First-principles data

We ran r²SCAN on LaYRhPt [Amm2] and found that its elastic constant (C44) is 27.8 GPa, its elastic constant (C55) is 48.9 GPa and its elastic constant (C66) is 34.3 GPa.
When LaPt2InSi [P4/nmm, no. 129] is calculated with HSE, the calculated band gap is 0.0 eV.
When Zr2SnSb2 [P4/mbm, no. 127] is calculated with r²SCAN, the mean Bader charge (Zr) is 1.34 e, the mean Bader charge (Sn) is -0.51 e and the mean Bader charge (Sb) is -1.09 e.
We ran r²SCAN on SmVO4 [I4_1/amd, no. 141] and found that its electrons per atom (filled shells, Sm 5d) is 1.1, its band centre from the valence band top (filled shells, Sm 5d) is -2.48 eV, its electrons per atom (filled shells, V 3d) is 2.9, its band centre from the valence band top (filled shells, V 3d) is -2.91 eV, its electrons per atom (filled shells, O 2p) is 4.8 and its band centre from the valence band top (filled shells, O 2p) is -1.83 eV.
When C12H4Cl4S4 [P21/c] is calculated with r2SCAN+rVV10, the distance to the next valence band is 0.00 eV.
When La4Sn2I3 [P-3m1, no. 164] is calculated with r2SCAN+rVV10, the volume is 38 Å³ per atom.
When Y6NiPd [Pmc2_1, no. 26] is calculated with r²SCAN, the states at the Fermi level per eV per atom of its element (Y 4d) is 0.85, the states at the Fermi level per eV per atom of its element (Ni 3d) is 0.25 and the states at the Fermi level per eV per atom of its element (Pd 4d) is 0.085.
When Tl2PmTbSe4 [P2/m, no. 10] is calculated with HSE (remark: 4f levels left out), the calculated band gap is 1.6 eV.